Calculated properties

With RPBE//r2SCAN+rVV10, we obtain for a neutral S atom on As's site in clean GaAs (111)B substrate with the (2×2) surface structure (cell cross-section 1.66 nm² parallel to the surface) (remark: r2SCAN+rVV10 missed its lab check; includes a rearrangement of the surface; its electronic state is in doubt) a segregation energy from the fifth atomic layer to the third atomic layer (negative if favourable) of -0.08 eV.